| compound | symmetry | case | theory | remark | result |
|---|---|---|---|---|---|
| Ca5Tc6O24 | C2 | (010) surface | r²SCAN | on the first side of (010), next to Ca and O | activation barrier E_a for dissociative adsorption of H₂(g) calculated with the r2SCAN functional 1.24 eV; activation barrier E_a for H₂(ads) dissociation calculated with the r2SCAN functional 1.33 eV; r²SCAN transition state energy for dissociative chemisorption of H₂ 1.24 eV |
| BePt | P4/mmm, no. 123 | - | r²SCAN | - | net spin moment 0.00 μB per atom |
| YAgSe2 | Pnma | (001) surface | r²SCAN | - | specific surface energy 0.49 J/m2 |
| Al₂GaBeGeN₅ | Cmc2₁, no. 36 | - | r²SCAN | - | rigidity modulus 130 GPa; Young's modulus 322 GPa |
| ThSc₉N₁₀ | Cmmm, no. 65 | - | r²SCAN | - | E_surf for the lowest-energy termination of the most easily formed face 0.65 J/m2; work function Φ for the most stable facet and termination 1.94 eV |
| Al₁₆Zn₇PbO₃₂ | P4̄3m, no. 215 | - | r²SCAN | - | formation energy from the elements -2.83 eV atom⁻¹ |
| Cr₂Ti₃Si₃ | P6₃/mcm, no. 193 | - | r²SCAN | - | average volume per atom 13.7 Å³/atom |
| BiRbSe₂ | P6₃/mmc, no. 194 | - | r²SCAN+rVV10 | - | formation energy from the elements -0.91 eV atom⁻¹ |